Crystal & Space group & lab value & Functional & Result \\
\hline
Sc2RbSbSe5 & P2_1/m & - & r2SCAN+rVV10 & density 4.66 g/cm3; cohesive energy 4.29 eV atom⁻¹ \\
RhMgGe & P4/nmm & - & r2SCAN & density 6.53 g/cm3; E_compound − E_competing phases 32 meV/atom; cohesive energy 4.25 eV atom⁻¹; total DOS at the Fermi energy 0.41 per eV per atom \\
BaAg2GeSe4 & I222 & density = 5.821 g/cm³ (orthorhombic, calculated from X-ray cell) & PBE & density 5.51 g/cm3; E_compound − E_competing phases -30 meV/atom; cohesive energy 3.37 eV atom⁻¹ \\
CsK(ClO4)2 & R-3m & - & r2SCAN+rVV10 & density 3.15 g/cm3; E_compound − E_competing phases 7 meV/atom; cohesive energy 3.07 eV atom⁻¹ \\
SnPtLa & I4_1md & - & r2SCAN & density 9.60 g/cm3; cohesive energy 5.38 eV atom⁻¹; total DOS at the Fermi energy 0.638 per eV per atom \\
Ga2Sr3P4 & C2/c & density = 3.931 g/cm³ (monoclinic, single crystal, 200 K, X-ray density) & r2SCAN & density 3.89 g/cm3; E_compound − E_competing phases -13 meV/atom; cohesive energy 3.79 eV atom⁻¹ \\
Tm2SeS2 & C2 & - & r2SCAN & density 6.34 g/cm3; E_compound − E_competing phases 33 meV/atom \\
Si7C4N4 & P3m1 & - & r2SCAN & density 3.20 g/cm3; E_compound − E_competing phases 96 meV/atom; cohesive energy 6.15 eV atom⁻¹ \\
Zn5Te4S & R3m & - & r2SCAN & density 5.40 g/cm3; E_compound − E_competing phases 48 meV/atom; cohesive energy 2.54 eV atom⁻¹ \\
RhRu(PO4)2 & C2/m & - & r2SCAN & density 5.06 g/cm3; E_compound − E_competing phases 29 meV/atom; cohesive energy 5.16 eV atom⁻¹ \\
TaThB4 & Cmmm & - & r2SCAN & density 10.77 g/cm3; E_compound − E_competing phases 41 meV/atom; cohesive energy 7.10 eV atom⁻¹; total DOS at the Fermi energy 0.21 per eV per atom \\
PdTi & P2_1/m & - & PBEsol & density 8.49 g/cm3; total DOS at the Fermi energy 1.04 per eV per atom \\
BN & Fmm2 & BN (phase not stated): density = 2.27 g/cm³ (theoretical density) & vdW-DF-cx & density 2.32 g/cm3; E_compound − E_competing phases 44 meV/atom \\
MnO2H & Pmn2_1 & MnO2H (monoclinic, P21/c): density = 4.3 g/cm³ (298 K) & r2SCAN+U & density 4.29 g/cm3; E_compound − E_competing phases -20 meV/atom \\
PtRu8W & Amm2 & - & r2SCAN & density 14.22 g/cm3; E_compound − E_competing phases 21 meV/atom; cohesive energy 6.44 eV atom⁻¹; total DOS at the Fermi energy 0.75 per eV per atom \\
Rh6Gd2B & Fm-3m & - & r2SCAN & density 11.35 g/cm3; E_compound − E_competing phases -18 meV/atom; cohesive energy 5.91 eV atom⁻¹; total DOS at the Fermi energy 0.66 per eV per atom \\
Fe6K2O11 & P1 & - & r2SCAN+U & density 3.60 g/cm3; E_compound − E_competing phases 157 meV/atom \\
WOF4 & I4 & WOF4 (monoclinic, C2/m): density = 5.07 g/cm³ & r2SCAN+rVV10 & density 5.80 g/cm3; E_compound − E_competing phases -19 meV/atom; cohesive energy 5.28 eV atom⁻¹ \\
ReVF6 & P4/m & - & r2SCAN+U & density 4.77 g/cm3 \\
Al5Cu3Y4 & Amm2 & - & r2SCAN & density 5.01 g/cm3; E_compound − E_competing phases 64 meV/atom; cohesive energy 4.29 eV atom⁻¹; total DOS at the Fermi energy 0.63 per eV per atom \\
LiOsO2F2 & I41md & - & r2SCAN & density 7.04 g/cm3; E_compound − E_competing phases -25 meV/atom; cohesive energy 4.87 eV atom⁻¹ \\
CuMnBaP2 & I-4m2 & - & r2SCAN & density 5.20 g/cm3; E_compound − E_competing phases 5 meV/atom; cohesive energy 4.04 eV atom⁻¹; total DOS at the Fermi energy 0.26 per eV per atom \\
Al2MgSe4 spinel & - & - & r2SCAN+rVV10 & density 4.25 g/cm3; cohesive energy 3.99 eV atom⁻¹ \\
Li7NdC2 & P4/mmm & - & r2SCAN+rVV10 & density 2.03 g/cm3; total DOS at the Fermi energy 0.407 per eV per atom \\